Computed values

crystal; symmetry; functional; formation enthalpy [eV atom⁻¹]; observed
AgZn; Cmcm; r²SCAN; -0.04; AgZn (β-brass (B2), Pm-3m): formation enthalpy = -6.27 kJ/mol (298 K)
KCo2As2; I4/mmm; r²SCAN; -0.37; -
MgAgAs-type ErPtSb; -; r²SCAN; -1.38; -
Sr2CaMoO6; C2/m, #12; r²SCAN; -2.92; -
LuNpO4; P4/mmm; r²SCAN; -3.58; -
Zr2PtIn; P4/mmm; r²SCAN; -0.70; -
Cu4ZnSn; F-43m, #216; r²SCAN; 0.03; -
K2TlNpS4; P2/m; r2SCAN+rVV10; -1.34; -
Y6O5F8; C222, #21; r²SCAN; -4.20; -
BaCa2LaAu4; R-3m, #166; r²SCAN; -0.80; -
Rb; Im-3m, #229; r²SCAN; 0.00; -
Sr2Ni3IrSn4; P-4m2; r²SCAN; -0.42; -
FePd2Te6; C2/m, #12; r2SCAN+rVV10; -0.24; -
Hf4InGaC2; P-6m2; r²SCAN; -0.83; -
La4CoSb; P21/m; r²SCAN; -0.50; -
Ca6RhTe2; P-62m, #189; r2SCAN+rVV10; -0.89; -